Computed values

formula, case, method, remark, alloy formation energy referenced to the corresponding GeBiSbSe4 and GeBiAsSe4 sheets [meV per atom]
Ge3Bi3Sb2AsSe12, two-dimensional structure, DFT (r2SCAN), doubtful: the cell and its end members may not have kept one structure, -4.810